Simulation summary

With GGA-PBEsol, we obtain for a (110)-oriented film of lead dioxide (approximately 9 Å thick, with S on the outermost O sites) a CBM depth below vacuum of 6.03 eV.
With HSE, we obtain for the (110) surface of Cd2HgSSe2 (space group Cmc21) (12.8 Å film) a CBM depth below vacuum of 4.38 eV.
With r²SCAN+rVV10, we obtain for ScGaO3(10-10) (space group P63/mmc) (slab thickness = 8.6 Å) a CBM depth below vacuum of 3.61 eV.
With HSE, we obtain for the (001) surface of CoPSe (space group P213) (5.5 Å film) a CBM depth below vacuum of 4.60 eV.
With AM05, we obtain for LiLuSTe(11-20) (space group P3m1) (slab thickness = 10.2 Å) a CBM depth below vacuum of 2.90 eV.
Calculations on Zr2N2O(100) (space group I4/mmm) (slab thickness = 8.0 Å) with HSE yield a CBM depth below vacuum of 2.00 eV.
Calculations on the (11-20) surface of Sn2Ge3Se2Te3 (space group R3m) (6.3 Å film) with r²SCAN yield a CBM depth below vacuum of 4.22 eV.
Calculations on a (100)-oriented film of Fr2SnI4 (thickness: approx. 9 Å, indexing: ordered cell, substitution: Br for outermost I) with r²SCAN yield a CBM depth below vacuum of 3.16 eV.
With SOGGA, we obtain for a (110)-oriented film of strontium pyrovanadate (around 12 Å in thickness, indices relative to the ordered structure's axes) a CBM depth below vacuum of 2.69 eV.
Calculations on Ca2CdAs2(010) (space group Cmc21) (slab thickness = 16.2 Å) with HSE yield a CBM depth below vacuum of 2.42 eV.
With GGA-PBEsol, we obtain for sulfur replacing bromine (SBr) (next to 2 Ca and 1 Mn) in a sheet of Ca2MnBr6 (1 out of 18) (remark: doubtful) a CBM depth below vacuum of 5.41 eV.
With r²SCAN, we obtain for the (001) surface of CsAlSe2 (space group C2/c) (16.6 Å film) a CBM depth below vacuum of 2.29 eV.
With HISS, we obtain for a freestanding sheet of Hf4ZrSe10 (space group C2/m) (1 monolayer) a CBM depth below vacuum of 4.86 eV.
With DFT-LDA, we obtain for TlInF3(010) (space group C2/m) (slab thickness = 8.7 Å) a CBM depth below vacuum of 3.77 eV.
With r²SCAN, we obtain for copper(II) hexafluorozirconate(100) (space group C2/m) (slab thickness = 8.6 Å) a CBM depth below vacuum of 7.66 eV.
With HSE, we obtain for the (10-10) surface of NiPbF6 (space group R-3) (4.5 Å film) a CBM depth below vacuum of 5.92 eV.